crystal	case	functional	distance between the platinum and phosphorus atoms [Å]
gaseous Pt(PMe3)	name: (trimethylphosphine)platinum	ωB97X-D3(BJ)	2.103